Computed values

r²SCAN ΔSCF on r²SCAN+rVV10 geometries predicts that an N atom (in C2H7N, which has no bond to the surface; bonded to H and 2 C) of reacted Sn(NMe2)4 (split into C6H20N3Sn (with H2 from the slab, with no bond to the surface) and C2H7N (with H from the slab, with no bond to the surface)) on TiN(111) covered by 2/3 ML O + 1/3 ML OH, both on the N sites that continue the bulk lattice (surface coverage 1.08 nm⁻²) (remark: its lab check passed, but had no case like this; an idealized termination; other products may be lower) has an initial-state part of the N 1s shift (relative to the substrate's own line) of -0.16 eV.